Simulation summary

When hcp Ru Σ7 (0001) twist grain boundary containing Co (one Ru atom replaced by solute per 1.33 nm² of GB, 3.2 Å from the boundary plane) is calculated with r2SCAN meta-GGA (remark: this method missed its lab check), the solute binding energy relative to a substitutional site in bulk Ru, negative if bound is -0.01 eV.